Crystal	System	Method	Remark	C_Q(¹⁷O) [MHz]
amorphous InGaZnO4	O atom (bonded to 2 In and 2 Zn; 3.26 Å from the defect) at an O vacancy holding two H (charge +2; as one H on metal and a hydroxyl; the missing O was bonded to 2 In, 1 Ga and 1 Zn; nearest metals Ga at 2.0 Å, In at 2.2 Å, Zn at 2.5 Å, In at 2.5 Å and Zn at 3.2 Å)	LAK on r2SCAN geometries	such values missed their lab check; a learned potential made the glass	2.24